Simulation summary

Ti4CrC4 (I4/m) / optB88-vdW / magnetic moment: 0.2 μB per atom
NaCl-type CrC, +0.8% (110) biaxial strain / optB88-vdW / magnetic moment: 0.7 μB per atom
Ag2CrInO4 (C2/m) / PBEsol+SOC (remark: not the ground state) / magnetic moment: 0.0 μB per atom
MnZnSe2 (R-3m) / AM05 (remark: not the ground state) / magnetic moment: 1.2 μB per atom
MoN2F4 (P-1) / LDA / magnetic moment: 0.3 μB per atom
TaVAu10 (Imm2) / PBEsol (remark: not the ground state) / magnetic moment: 0.1 μB per atom
normal spinel CuGa2O4 / r2SCAN+D3(BJ) / magnetic moment: 0.1 μB per atom
ReAg8 (I4/mmm) / vdW-DF2 / magnetic moment: 0.3 μB per atom